First-principles data

CHCHCCHCHO(ads) → CCHCCHCHO(ads) + H(ads) on the Ru(0001) surface by rev-vdW-DF2 (remark: this method missed its lab check) -> activation barrier from the adsorbed reactant 0.36 eV